First-principles data

According to r2SCAN+SOC, RaMgBiH [P3m1] has an electron band mass of 0.23 m_0.
At the DFT-LDA level, Ga$_{2}$AlNP$_{2}$ [I-4m2] shows an electron band mass of 0.16 m_0.
At the r²SCAN level, BaTiV$_{2}$O$_{8}$ [P-3m1] shows an electron band mass of 1.09 m_0.
At the GGA-PBEsol level, SrAlGaB$_{2}$O$_{7}$ [R3] shows an electron band mass of 0.56 m_0.
According to HSE, Ag$_{2}$ZnSnTe$_{4}$ [I-4] has an electron band mass of 0.09 m_0.
According to AM05, RbCd2BO3BrCl [R3] has an electron band mass of 0.50 m_0.
According to HSE12s, LiAu$_{2}$SbS$_{4}$ [I-4] has an electron band mass of 0.19 m_0.
According to r²SCAN, CsHgF [P4/nmm] has an electron band mass of 0.27 m_0.